| compound | symmetry | system | method | remark | result |
|---|---|---|---|---|---|
| beta-Ga2O3 | - | chlorine-for-oxygen substitution, 3-fold O site, two of its bonds to octahedral Ga, q = +1, without phonon-carrier scattering, defect density 1e20 cm⁻³ | PBEsol (partly with r²SCAN force constants) + T-matrix and Boltzmann transport | the same calculation in r2SCAN missed its lab check on dopants that give free carriers; the defect's scattering is probably a little low | avg. phonon-defect relaxation rate 1/τ_def (f = 1.5 THz) 1.2 ns⁻¹; avg. phonon-defect relaxation rate 1/τ_def (f = 2 THz) 6.1 ns⁻¹; avg. phonon-defect relaxation rate 1/τ_def (f = 3 THz) 52 ns⁻¹; avg. phonon-defect relaxation rate 1/τ_def (f = 4 THz) 56 ns⁻¹; avg. phonon-defect relaxation rate 1/τ_def (f = 6 THz) 66 ns⁻¹ |
| orthorhombic ZrO2 | Pca2_1 | interstitial nickel atom | DD-RSH-CAM | a lower state may be missing; this method missed its lab check on levels | ZPL position for hole capture by a center of charge +1 4.73 eV; relaxation energy E_rel (hole capture, initial charge +1) 1.71 eV; mean phonon energy ħω for hole capture at q = +1 55 meV; lower limit of the Huang-Rhys parameter for hole capture at q = +1 31.2; classical energy barrier for hole capture by multiphonon emission at charge +1 1.34 eV; Eem (radiative h⁺ capture, initial charge +1) 3.02 eV |
| gaseous CF3OH | - | name: trifluoromethanol | r²SCAN-D4//ωB97X-D3(BJ) | not checked against measurements | AEA (anion consists of loosely bound fragments) 0.83 eV; vertical detachment energy of the anion (weakly bound fragments) 3.06 eV |
| amorphous InGaZnO4 | - | Ga atom (bonded to 4 O; 2.75 Å from the defect) at an O vacancy holding one H (charge +1; as H on metal; the missing O was bonded to 1 In, 1 Ga and 1 Zn; nearest metals Zn at 2.0 Å, Ga at 2.0 Å, In at 2.5 Å, Ga at 2.7 Å and Ga at 3.1 Å) | r2SCAN meta-GGA | not checked against measurements; a learned potential made the glass; without the cell's charged background, about 0.2 eV higher per unit of positive charge; with the core hole its sign may differ | initial-state ΔBE(Ga 1s) vs. the Ga mean in the defect-free film 0.09 eV; initial-state Ga 1s core-level binding energy shift relative to the same atom in the defect-free structure 0.01 eV |
| a-SiO2 (4.1 OH/nm²) | - | reaction O-H* + MoO2Cl2 → O-MoO2Cl* + HCl at a full inhibitor layer of benzotriazole (bound by benzotriazole + OH* → C6H4N3* + H2O; 2.1 per nm²), at a gas pressure of 10 Pa, in a 1.45 nm² simulation cell | transition-state theory on r²SCAN+rVV10 | not checked against measurements; one patch of a glass that a learned potential made; the slab has a lower form; with estimated vibrations | Arrhenius activation energy Ea with the adsorbed state as initial state, T = 400 °C 1.37 eV; log₁₀ of the Arrhenius prefactor for the surface reaction starting from the adsorbed state, in s⁻¹, at 400 °C 13.2; log10(k/s⁻¹) from the adsorbed state at 400 °C 3.0; common logarithm of the rate coefficient for the reverse process (per second) at 400 °C 10.3; kB T² d ln k_des/dT for the gaseous product at 400 °C 0.43 eV; log10 A (s⁻¹) for desorption of the gaseous product at 400 °C 15.1 |
| reaction AlCpI2* → AlCpI* + I* on Al/Rh-terminated RhAl(110) | - | - | optB88-vdW//rev-vdW-DF2 | the same calculation in rev-vdW-DF2 missed its lab check; the barrier may be far too high, as the path may not begin at the reactant's lowest pose; no saddle, as the path falls straight to the products; further bonds break past the saddle | peak energy of the proposed reaction pathway with respect to the adsorbed reactant 0.30 eV; highest energy on the proposed pathway, relative to the vapor-phase reactant -2.66 eV |
| cubic BAs | F-43m | Ta on B's site | DD-RSH-CAM | spin-orbit coupling matters here, and is left out; less sure for a partly filled d or f shell | (0/+) defect level above the top of the valence band 0.73 eV; (0/+) defect level below the bottom of the conduction band 1.06 eV; (-/0) defect level above the top of the valence band 1.24 eV; (-/0) defect level below the bottom of the conduction band 0.56 eV |
| reaction IrO(hfac)* → Ir(hfac)* + O* on Ir(111) | - | hfac: hexafluoroacetylacetonate | rev-vdW-DF2 | this method puts whole depositions too far uphill | reaction energy relative to isolated adsorbed species, without coadsorbate interactions -0.03 eV |
| cuprite Cu2O | - | arsenic-for-oxygen substitution | r²SCAN with HSE06 band edges | a further charge may be stable; this method missed its lab check | most positive stable charge state 0.00 e; lowest stable charge state -1 e |
| breaking of the Si-N bond in a cluster model of SiCN, Si(CH3)3-NHSiH3, on reaction with HF2⁻ in the aqueous phase | - | 3 added explicit waters, c(etchant) = 1 mol/L, along the associative path | ωB97M-V/SMD//B3LYP-D4 | this method missed its lab check; ωB97M-V's Si-N barriers are far below those from measured etch rates | gas-phase electronic energy component of the Gibbs free energy of activation at 25 °C 53.4 kJ mol⁻¹; continuum solvation contribution to ΔG‡ at 25 °C -40.5 kJ mol⁻¹; contribution of the zero-point energy change to the free energy of activation at 25 °C 13.7 kJ mol⁻¹; finite-temperature enthalpy correction to the Gibbs free energy barrier (without ZPVE) at 25 °C 1.3 kJ mol⁻¹; entropy term (-TΔS) of the free energy barrier at 25 °C 48.7 kJ mol⁻¹ |
| one Mo atom on suspended single-layer 1H-WS2 with a vacancy cluster of one W plus its six nearest-neighbour S atoms | - | relaxed adsorption geometry | r²SCAN+rVV10 | this method missed its lab check | distance from the sheet's mid-plane 0.44 Å |
| monoclinic HfO2 | P2_1/c | hydrogen–tin complex (H_{i}–Sn_{Hf}), charge 0, spin 1/2, about C1 symmetry, nucleus: H with 1 O at 0.97 Å and 1 Hf at 2.38 Å, part of the defect, 2.67 Å from the atom with the most spin | HSE06 hybrid DFT | this charge is never the stable one | A_iso(¹H) -3.41 MHz; T(¹H) (A∥ = A_iso + 2T) 3.67 MHz; integrated spin magnetization in the atom's Voronoi volume 0.004 electrons; Ns↑ − Ns↓ in the atom's PAW sphere -0.001 electrons |
| gaseous WF5(NHtBu) | - | name: (tert-butylamido)pentafluorotungsten | ωB97X-D3(BJ) | - | max. bond angle F-W-N 176 deg |
| isolated Se⁰–Ag⁰ atom pair | - | classical trajectories on the repulsive branch of the lowest potential curve found, at the stated c.m. energy | scalar-relativistic MP2 | not checked against measurements | σm at 100 eV 4.48 Å²; σm at 300 eV 2.93 Å²; σm at 1000 eV 1.64 Å²; σm at 3000 eV 0.857 Å² |
| disordered RuO2 layer on Ru(0001), with 3.8 OH per nm² (a model of ruthenium's native oxide) | - | MoOCl4 adsorbed, 1.57 nm² cell | r²SCAN+rVV10 | includes a rearrangement of the surface; its electronic state is in doubt; one patch of a glass that a learned potential made | shortest Mo–O distance between the molecule and the surface (Mo in the molecule, O in the surface) 2.07 Å; shortest Cl–Ru distance between the molecule and the surface (Cl in the molecule, Ru in the surface) 2.31 Å; shortest O–Ru distance between the molecule and the surface (O in the molecule, Ru in the surface) 2.05 Å; maximum adsorption-induced Mo–Cl bond stretching in the molecule 10 %; Bader charge of the adsorbate -0.60 e |
| adatom of S on free-standing monolayer WS2 (2H) under 2% biaxial compression | - | - | HSE06 hybrid DFT | such sites, shapes and spins missed their lab check | net spin magnetic moment (q = 0) 0.0 Bohr magnetons; net spin magnetic moment (q = -1) 1 Bohr magnetons |